{"formula": "ordered Hg₀.₂Zn₀.₈Se₀.₂Te₀.₈(010) surface", "sg": "Cm", "case": "film thickness 4.3 Å", "xc": "DFT (PBEsol)", "calculated lowest direct band-gap energy E_dir [eV]": 2.095}
{"formula": "CdKSbCl₆(112̄0) surface", "sg": "P312", "case": "film thickness 13.7 Å", "xc": "r2SCAN meta-GGA", "calculated lowest direct band-gap energy E_dir [eV]": 3.648}
{"formula": "SnGe₄Si(100) surface", "sg": "I4̄m2", "case": "d_slab = 8.2 Å, hydrogen termination", "xc": "DFT-LDA", "calculated lowest direct band-gap energy E_dir [eV]": 0.642}
{"formula": "HfGeO4", "sg": "I41/amd", "case": "(100) surface, 10.0 Å film", "xc": "DFT (PBEsol)", "calculated lowest direct band-gap energy E_dir [eV]": 3.278}
{"formula": "AuYSrSe₃(010) surface", "sg": "P2₁/m", "case": "film thickness 8.2 Å", "xc": "HSE12", "calculated lowest direct band-gap energy E_dir [eV]": 3.220}
{"formula": "TeAsCl", "sg": "P6₃mc", "case": "free-standing 2D crystal, 2 layers thick", "xc": "HISS", "calculated lowest direct band-gap energy E_dir [eV]": 1.127, "m_h* (harmonic average over directions) [m_0]": 0.805}
{"formula": "CdTlBr₃(010) surface", "sg": "Pnma", "case": "film thickness 4.1 Å", "xc": "HSE06 hybrid DFT", "calculated lowest direct band-gap energy E_dir [eV]": 4.732}
{"formula": "ordered Cd₀.₂Hg₀.₂Zn₀.₆Te", "sg": "Cm", "xc": "HSE12s", "calculated lowest direct band-gap energy E_dir [eV]": 1.525, "m_h* (harmonic average over directions) [m_0]": 0.236}
{"formula": "Ga₂In₂BAs₅(010) surface", "sg": "Cm", "case": "film thickness 5.9 Å", "xc": "HSE06 hybrid DFT", "calculated lowest direct band-gap energy E_dir [eV]": 0.924}
{"formula": "Cd5SSeTe3", "sg": "Cm", "xc": "DFT (PBEsol)", "calculated lowest direct band-gap energy E_dir [eV]": 0.321}
{"formula": "K2NiF4-type Ca₂SiO₄(001) surface", "case": "film thickness 17.4 Å", "xc": "DFT-LDA", "calculated lowest direct band-gap energy E_dir [eV]": 3.575}
{"formula": "ordered Mg₀.₅Hg₀.₅S(100) surface", "sg": "Pna2₁", "case": "film thickness 7.1 Å", "xc": "TASK", "calculated lowest direct band-gap energy E_dir [eV]": 2.950}
{"formula": "rock-salt PbTe(110) surface", "case": "film thickness 6.8 Å", "xc": "r²SCAN+rVV10", "remark": "doubtful: the gap is so narrow that the bands may be crossed or inverted", "calculated lowest direct band-gap energy E_dir [eV]": 0.412, "expt.": "bulk PbTe (rocksalt, Fm-3m): smallest direct gap = 0.32 eV (300 K)"}
{"formula": "AgLiC₂", "sg": "P6̄m2", "xc": "HLE16", "calculated lowest direct band-gap energy E_dir [eV]": 3.963}
{"formula": "AlAgSe₂(101) surface", "sg": "P4₂/m", "case": "film thickness 4.3 Å", "xc": "HSEsol", "calculated lowest direct band-gap energy E_dir [eV]": 3.252, "expt.": "bulk AlAgSe2 (chalcopyrite, I-42d): band gap = 2.55 eV"}
{"formula": "WBa₃O₆(010) surface", "sg": "C2/m", "case": "film thickness 9.1 Å", "xc": "HSE06 hybrid DFT", "calculated lowest direct band-gap energy E_dir [eV]": 3.351}